Computed values

1. BaPd2SnSb(1 0 0) surface (P4/nmm, tetragonal), film thickness 9.3 Å: HISS work function 3.97 eV
2. HfSi2 (C2/c, monoclinic), Na(Si) (next to 4 Hf and 4 Si), 1 in every 20 substituted: DFT-HSE06 density of states within about 0.4 eV of the Fermi level 0.194 states/eV per atom